DFT results

Crystal  Space group  Functional  Result
Pd2IrTe4  C2/m  DFT-r2SCAN  shortest Pd–Te bond length 2.68 angstrom; shortest Ir–Te bond length 2.70 angstrom
i-MAX Y2Mo4Al3C3  C2/c  DFT-r2SCAN  shortest Mo–C bond length 2.08 angstrom; shortest Y–C bond length 2.48 angstrom; closest Al–Al contact distance 2.75 angstrom
LaNi2RhGa4  R-3m  DFT-r2SCAN  shortest Ni–Ga bond length 2.45 angstrom; shortest Rh–Ga bond length 2.56 angstrom; shortest La–Ga bond length 3.11 angstrom
CuMg2GaS4  I-42m  DFT-r2SCAN  shortest Ga–S bond length 2.30 angstrom; shortest Cu–S bond length 2.34 angstrom; shortest Mg–S bond length 2.43 angstrom
FePt8  I4/mmm  DFT-r2SCAN  closest Pt–Pt contact distance 2.70 angstrom; shortest Fe–Pt bond length 2.73 angstrom
Fr2Hg3Sn2S8  P-1  r2SCAN+rVV10  shortest Hg–S bond length 2.35 angstrom; shortest Sn–S bond length 2.39 angstrom; shortest Fr–S bond length 3.62 angstrom
SmPS4  I41/acd  DFT-r2SCAN  shortest P–S bond length 2.04 angstrom; shortest Sm–S bond length 2.87 angstrom
MnCu14Au  Amm2  DFT-r2SCAN  closest Cu–Cu contact distance 2.49 angstrom; shortest Cu–Au bond length 2.57 angstrom; shortest Mn–Cu bond length 2.57 angstrom